Computed values

Q: What does PBE give for the (100) facet of HfNi<sub>2</sub>Si<sub>2</sub> (I4/mmm) (thickness t = 7.5 Å)?
A: The mean NN distance is 2.359 Å, the separation of the film's two opposite outermost atomic planes is 6.065 Å and the shortest interatomic contact is 2.233 Å.

Q: What does PBEsol give for the (100) facet of KAgSb<sub>2</sub>S<sub>4</sub> (C2) (thickness t = 17.1 Å)?
A: The electron affinity is 3.7 eV.

Q: What does WC give for the neutral C vacancy (V<sub>C</sub>) (6-fold site) in rhombohedral Al<sub>4</sub>C<sub>3</sub> (R-3m) (49 atoms/cell) (remark: doubtful)?
A: The net spin magnetic moment per cell is 2 Bohr magnetons.

Q: What does HSE06@PBE give for the (010) facet of BiInS<sub>3</sub> (P2<sub>1</sub>/m) (thickness t = 7.7 Å)?
A: The VBM depth below vacuum is 6.1 eV.

Q: What does PBE give for Ga substituting for Ge in CeNi2Ge2 (I4/mmm) (25% Ga)?
A: The D(E) averaged from about 0.4 eV below to about 0.4 eV above E<sub>F</sub> is 1.607 states/eV per atom.

Q: What does PBE+D3(BJ) give for BiSbSeTe2 (R3m)?
A: The elastic tensor component C<sub>44</sub> is 31.72 GPa.

Q: What does PBEsol give for a substitutional Bi impurity at the Ti site (Bi<sub>Ti</sub>) in tetragonal PbTiO<sub>3</sub> (P4mm) (with 25% bismuth)?
A: The lattice parameter along the a axis is 3.892 Å, the unit cell dimension c is 4.673 Å, the average distance from the dopant site to its 5 nearest neighbors is 2.158 Å and the relative variation of the volume per atom is 12.49 %.

Task: estimate the PBE+D3(BJ) result for SbNbSe<sub>4</sub> (P2/m).
Answer: lattice parameter along the a axis 5.808 Å, b-axis lattice constant 3.665 Å, unit cell dimension c 6.774 Å, ρ 6.113 g cm⁻³, mean NN distance 2.622 Å and lattice angle β of the conventional cell 92.03 °